compound, space group, case, method, remark, result
magnesium lanthanum niobium nitride (Mg2LaNbN4), "Pmn2_1, #31", "Se-for-N substitution (SeN) (site 3 of 3), substitution level 1/16", optB88-vdW, -, total spin magnetic moment of the cell 0.999 μB; maximum local spin moment 0.389 μB
Mg-Sc-Fe compound MgSc2Fe, "P4/mmm, #123", "(110) surface plane, 8.8 Å thick layer", DFT-PBEsol, -, vacuum work function 3.73 eV
HfSn3S4Se4, "P1, #1", -, HSE06+D3(BJ), -, computed max. energy gap near EF 1.046 eV; computed energy gap between occupied and unoccupied states 1.046 eV
ordered Hg0.4Zn0.6Se0.6S0.2Te0.2, "Pm, #6", -, DFT-r2SCAN, -, ρ_calc 6.378 g/cm^3; average nearest-neighbor distance 2.503 Å; a 7.221 Å; cell length b 4.178 Å; lattice parameter c 17.32 Å; β (conventional cell) 97.90 degrees
Sn6Te4S5, "P1, #1", -, DFT (LDA), -, N(E) within ~0.4 eV of EF 0.423 states/eV per atom
RuCu, P-6m2, "(11-20) surface, 7.8 Å film", DFT-PBEsol, -, vacuum work function 4.61 eV
2H-molybdenum diselenide, -, "Co-for-Mo substitution (CoMo), substitution level 1/8", r2SCAN+rVV10, -, "a 3.315 Å; lattice parameter c 13.02 Å; doped-site bond distance d_avg, averaged over the 6 nearest neighbours 2.476 Å; per-atom volume change ΔV/V0 -0.061 %"
cadmium ruthenium telluride (Cd5RuTe6), "P1, #1", dopants on nearby sites, WC, doubtful: it includes the strain energy of another functional's geometry, E(pair) − E(isolated defects) -2.012 eV
CuGa3As2Te2, "P-4m2, #115", -, DFT-r2SCAN, -, computed band-gap energy 0.33 eV
D03 triiron aluminide, -, "Ru-for-Al substitution (RuAl), substitution level 1/8", DFT-PBEsol, -, N(E) within ~0.4 eV of EF 1.061 states/eV per atom; spin polarisation of the electronic states near the Fermi level -11.57 %; total spin magnetic moment of the cell 46.47 μB; maximum local spin moment 2.351 μB
rubidium manganese fluoride (Rb2MnF5), "P4/mmm, #123", -, DFT-PBEsol, not the ground state, average volume per atom 18.7 Å3/atom
platinum selenide (PtSe), "P4_2/m, #84", -, DFT-HSE06, -, average volume per atom 19.6 Å3/atom
Fe2P2O7 (iron(II) pyrophosphate), "C2/m, #12", "(010) surface plane, 8.0 Å thick layer", optPBE-vdW, doubtful: it includes the strain energy of another functional's geometry, surface energy per unit area 0.54 J/m2
double perovskite Sr2GdRuO6, -, -, DFT-r2SCAN, not the ground state, maximum local spin moment 6.750 μB
tungsten rhenium sulfide (WReS4), "P-1, #2", "atomically thin sheet, 2-layer slab", r2SCAN+D3(BJ), -, average nearest-neighbor distance 2.382 Å; vertical distance between the top and bottom atoms 9.728 Å; average interlayer spacing 6.193 Å
ordered ZrTa0.25Nb0.75N2, "Amm2, #38", -, DFT-HSE06, -, N(E) within ~0.4 eV of EF 0.317 states/eV per atom
Au-Al compound AuAl8, "I4/mmm, #139", "(110) surface plane, 12.0 Å thick layer", DFT-r2SCAN, -, computed band-gap energy 0.00 eV
ordered Pd2NiSi2.5Ge1.5, "Cm, #8", -, HSE12s, doubtful: it includes the strain energy of another functional's geometry, mixing enthalpy with respect to R-3m Pd2NiGe4 and R-3m Pd2NiSi4 7.713 meV atom⁻¹
barium magnesium aluminum germanide (Ba2Mg3AlGe4), "P-4m2, #115", "neutral Ba interstitial (Ba_i), 30-atom cell, chemical potentials of the pure elements", DFT-PBEsol, -, defect formation energy 3.38 eV
lanthanum palladium gallium silicide (La2Pd4Ga3Si), "C222, #21", "neutral Pd monovacancy (VPd) (site 3 of 3), cell size N_atoms = 30", DFT-r2SCAN, -, N(E) within ~0.4 eV of EF 0.586 states/eV per atom
zinc-blende indium(III) arsenide, -, "W-for-In substitution (WIn), substitution level 1/16", DFT-HSE06, "doubtful: the moment doesn't fit the electron count, so bands are partly filled on this k-mesh", total spin magnetic moment of the cell 1.25 μB; maximum local spin moment 0.915 μB
InI2 (indium(II) iodide), "Pnna, #52", "(001) surface plane, 11.0 Å thick layer", DFT-r2SCAN, -, EA 3.96 eV
Fe-Ir-Zn compound FeIr3Zn2, "Cmmm, #65", -, DFT-HSE06, -, N(E) within ~0.4 eV of EF 0.292 states/eV per atom; spin polarisation of the electronic states near the Fermi level 7.55 %; maximum local spin moment 3.646 μB
W2SeTe3, P21/m, "sheet, 1 layer", vdW-DF2, -, formation enthalpy 0.10 eV atom⁻¹
Co-Cu-Al compound CoCu5Al, "R3m, #160", "(11-20) surface plane, 6.4 Å thick layer", EAM (force field), -, surface energy per unit area 1.68 J/m2
barium ruthenium oxide (BaRu2O6), "Pbam, #55", -, r2SCAN+D3(BJ)-ATM, -, average volume per atom 12.8 Å3/atom
Mg-Sc-Cu compound Mg2Sc3Cu, "P4/mmm, #123", -, DFT-r2SCAN, -, N(E) within ~0.4 eV of EF 0.851 states/eV per atom
Hf-Nb-Ag compound HfNbAg, "P4/nmm, #129", -, GAM, -, average volume per atom 19.5 Å3/atom
lanthanum rhodium indium silicide (La3RhIn3Si2), "P31m, #157", "Pb-for-In substitution (PbIn), substitution level 1/9", DFT-HSE06, doubtful: it includes the strain energy of another functional's geometry, ΔE_sub 0.64 eV
Ca-Mg compound Ca4Mg, "I4/m, #87", -, PET-OMat-S (machine-learned potential), -, stiffness matrix element C11 22.25 GPa; stiffness matrix element C12 16.09 GPa; stiffness matrix element C13 14.81 GPa; stiffness matrix element C33 25.06 GPa; stiffness matrix element C44 17.09 GPa
Rb2ZnAsH, "P2_1/m, #11", "neutral Rb monovacancy (VRb) (17-fold site), 30-atom cell, chemical potentials of the pure elements", DFT-r2SCAN, -, defect formation energy 2.28 eV
NaAlI4 (sodium tetraiodoaluminate), "I-4, #82", "(100) surface plane, 10.7 Å thick layer", HISS+SOC, -, EA 2.23 eV